## β-Ga2O3 (space group C2/m), interstitial C, charge +4, no free-carrier scattering, 1e20 defects/cm³, averaged over directions
PBEsol (partly with r²SCAN force constants) + T-matrix and Boltzmann transport results
remark: the same calculation in r2SCAN missed its lab check on dopants that give free carriers; the defect's scattering is probably a little low; rough, as a distortion around the defect is nearly unstable
κph at 300 K for a 20 nm phonon-boundary scattering length: 3.99 W m-1 K-1
κph at 300 K for a 100 nm phonon-boundary scattering length: 5.40 W m-1 K-1
κph at 300 K for a 1000 nm phonon-boundary scattering length: 7.10 W m-1 K-1